DFT results

- amorphous Al2O3 with 7.2 OH per 100 Å² of surface, reaction O-[C3H9Si]* + AlMe2(OiPr) → O-AlMe(OiPr)* + [C3H9Si]Me (AlMe2(OiPr) = isopropoxodimethylaluminium) at a full inhibitor layer of (dimethylamino)trimethylsilane (bound by SiMe3(NMe2) + H* → SiC3H9* + C2H7N; 2.7 per nm²), 1.11 nm² supercell, gas pressure 10 Pa: transition-state theory on optB88-vdW//r2SCAN+rVV10 (remark: not checked against measurements; one patch of a glass that a learned potential made; the slab has a lower form; with estimated vibrations) log10 of the rate constant of the reaction from the adsorbed state in s⁻¹ (250 °C) -1.9
- clean tungsten (110) surface, reaction [C4H9N]H* + Hf(NMe2)4 → [C4H9N]Hf(NMe2)3* + HNMe2 (Hf(NMe2)4 = tetrakis(dimethylamido)hafnium) at a full inhibitor layer of butylamine (bound by BuNH2 → C4H10N* + ½ H2; 6.1 per nm²), less one molecule per cell,, 1.48 nm² supercell, gas pressure 10 Pa: transition-state theory on rev-vdW-DF2//r2SCAN+rVV10 (remark: not checked against measurements; from a constrained structure, not a true saddle; with estimated vibrations) log10 of the rate constant of the reaction from the adsorbed state in s⁻¹ (250 °C) -61.4
- amorphous SiO2 with 4.1 OH per nm², reaction O-H* + Ru(PhEt)(Et-chd) → O-Ru(PhEt)(Et-chd·H)* (Ru(PhEt)(Et-chd) = (1-ethyl-1,4-cyclohexadiene)(ethylbenzene)ruthenium) at a full inhibitor layer of bis(dimethylamino)dimethylsilane (bound by SiMe2(NMe2)2 + H* → SiC4H12N* + C2H7N; 2.1 per nm²), 1.45 nm² cell, gas at 10 Pa: transition-state theory on optB88-vdW//r2SCAN+rVV10 (remark: not checked against measurements; a structure isn't fully relaxed; from a constrained structure, not a true saddle; includes a rearrangement of the surface; one patch of a glass that a learned potential made; the slab has a lower form; with estimated vibrations) log10 of the rate constant of the reaction from the adsorbed state in s⁻¹ (250 °C) -26.3
- amorphous HfO2 with 6.7 OH per 100 Å² of surface, reaction Hf(NMe2)4 → HfC8H24N4(H)* (in which the surface's O-H bond parts, with what it took from the surface in brackets; Hf(NMe2)4 = tetrakis(dimethylamido)hafnium) at a full inhibitor layer of (diethylamino)trimethylsilane (bound by SiMe3(NEt2) + H* → SiC3H9* + C4H11N; 2.5 per nm²), less one molecule per cell,, 1.19 nm² supercell, gas pressure 10 Pa: transition-state theory on rev-vdW-DF2//r2SCAN+rVV10 (remark: not checked against measurements; one patch of a glass that a learned potential made; with estimated vibrations) log10 of the rate constant of the reaction from the adsorbed state in s⁻¹ (250 °C) 6.2
- Si(100)-(2×1):H with one H per dimer atom, reaction MoOF4 → MoOF4* (in which the surface's Si-H bond parts), 1.18 nm² supercell, gas pressure 10 Pa: transition-state theory on HSE06-D3(BJ)//r2SCAN+rVV10 (remark: r2SCAN+rVV10 missed its lab check on sticking probabilities; a higher saddle may lie on the way; a spin crossing wasn't calculated; an electron probably moves on adsorption; its electronic state is in doubt; the path was followed in a higher electronic state; with estimated vibrations) log10 of the rate constant of the reaction from the adsorbed state in s⁻¹ (250 °C) 0.8
- amorphous WO3 with an OH density of 4.1 nm⁻², as a model of native W oxide, reaction O-H* + MoO2Cl2 → O-MoOCl2(OH)*, 1.46 nm² supercell, gas pressure 10 Pa: transition-state theory on optB88-vdW//r2SCAN+rVV10 (remark: r2SCAN+rVV10 missed its lab check on sticking probabilities; one patch of a glass that a learned potential made; with estimated vibrations) log10 of the rate constant of the reaction from the adsorbed state in s⁻¹ (250 °C) 10.2
- amorphous Si3N4 surface with 4.3 NH2 nm⁻² and 4.3 NH nm⁻², reaction NH2* + BuCCH → C6H9* + NH3 (BuCCH = 1-hexyne), 1.16 nm² supercell, gas pressure 10 Pa: transition-state theory on HSE06-D3(BJ)//r2SCAN+rVV10 (remark: r2SCAN+rVV10 missed its lab check on sticking probabilities; its edge-sharing tetrahedra may be unusually reactive; one patch of a glass that a learned potential made; the slab has a lower form; with estimated vibrations) log10 of the rate constant of the reaction from the adsorbed state in s⁻¹ (250 °C) -6.6
- clean copper (111) surface, reaction Hf(NMe2)4 → Hf(NMe2)3* + NMe2* (Hf(NMe2)4 = tetrakis(dimethylamido)hafnium) at a full inhibitor layer of hexanethiol (bound by HexSH → C6H13S* + ½ H2; 6.1 per nm²), less one molecule per cell,, 1.48 nm² supercell, gas pressure 10 Pa: transition-state theory on rev-vdW-DF2//r2SCAN+rVV10 (remark: not checked against measurements; a surface atom is drawn up, over an unknown barrier; from a constrained structure, not a true saddle; its electronic state is in doubt; with estimated vibrations) log10 of the rate constant of the reaction from the adsorbed state in s⁻¹ (250 °C) -30.9
- amorphous Ta2O5 with 4.7 OH per nm², reaction HfCp(OMe)3 → Hf(C5H5)(OMe)2* + OMe* (HfCp(OMe)3 = (cyclopentadienyl)trimethoxohafnium), 1.27 nm² cell, gas at 10 Pa: transition-state theory on optB88-vdW//r2SCAN+rVV10 (remark: r2SCAN+rVV10 missed its lab check on sticking probabilities; crowded by its periodic images; includes a rearrangement of the surface; one patch of a glass that a learned potential made; the saddle may be that of another motion; the slab has a lower form; with estimated vibrations) log10 of the rate constant of the reaction from the adsorbed state in s⁻¹ (250 °C) 9.7
- native oxide of molybdenum, modeled as amorphous MoO3 with 4.1 OH per nm², reaction SiMe2(NMe2)2 → SiMe2(NMe2)* + NMe2* (SiMe2(NMe2)2 = bis(dimethylamino)dimethylsilane), 1.46 nm² supercell, gas pressure 10 Pa: transition-state theory on optB88-vdW//r2SCAN+rVV10 (remark: r2SCAN+rVV10 missed its lab check on sticking probabilities; a structure isn't fully relaxed; an electron probably moves on adsorption; one patch of a glass that a learned potential made; the adsorbed molecule is an ion; with estimated vibrations) log10 of the rate constant of the reaction from the adsorbed state in s⁻¹ (250 °C) 0.1
- bare TiN(100) slab, reaction [C8H10N]* + Ru(EtCp)2 → EtCp* + [C8H10N]Ru(EtCp)* (Ru(EtCp)2 = bis(ethylcyclopentadienyl)ruthenium) at a full inhibitor layer of N,N-dimethylaniline (bound by PhNMe2 → C8H10N* + ½ H2; 2.2 per nm²), less one molecule per cell,, 1.78 nm² supercell, gas pressure 10 Pa: transition-state theory on rev-vdW-DF2//r2SCAN+rVV10 (remark: not checked against measurements; from a constrained structure, not a true saddle; its electronic state is in doubt; with estimated vibrations) log10 of the rate constant of the reaction from the adsorbed state in s⁻¹ (250 °C) -39.0
- clean molybdenum (110) surface, reaction [C5H13O2Si]* + Hf(NMe2)4 → NMe2* + [C5H13O2Si]Hf(NMe2)3* (Hf(NMe2)4 = tetrakis(dimethylamido)hafnium) at a full inhibitor layer of trimethoxy(propyl)silane (bound by Si(nPr)(OMe)3 → SiC5H13O2* + CH2O* + ½ H2; 2.0 per nm²), 1.54 nm² supercell, gas pressure 10 Pa: transition-state theory on rev-vdW-DF2//r2SCAN+rVV10 (remark: not checked against measurements; an unconfirmed saddle; with estimated vibrations) log10 of the rate constant of the reaction from the adsorbed state in s⁻¹ (250 °C) -13.7
- Cu2O(100) with 5.6 bridging OH per nm² (a model of copper's native oxide), reaction CoCp2 → Co(C5H5)* + C5H5* (CoCp2 = bis(cyclopentadienyl)cobalt), 1.43 nm² cell, gas at 10 Pa: transition-state theory on optB88-vdW//r2SCAN+rVV10 (remark: r2SCAN+rVV10 missed its lab check on sticking probabilities; a higher saddle may lie on the way; a lower path may exist; a spin crossing wasn't calculated; its electronic state is in doubt; with estimated vibrations) log10 of the rate constant of the reaction from the adsorbed state in s⁻¹ (250 °C) -9.0
- clean ruthenium (0001) surface, reaction Ru(EtCp)2 → Ru(EtCp)* + EtCp* (Ru(EtCp)2 = bis(ethylcyclopentadienyl)ruthenium), 1.01 nm² supercell, gas pressure 10 Pa: transition-state theory on optB88-vdW//r2SCAN+rVV10 (remark: r2SCAN+rVV10 missed its lab check on sticking probabilities; a higher saddle may lie on the way; a structure isn't fully relaxed; crowded by its periodic images; the adsorbed molecule has a nearly broken bond; with estimated vibrations) log10 of the rate constant of the reaction from the adsorbed state in s⁻¹ (250 °C) 0.4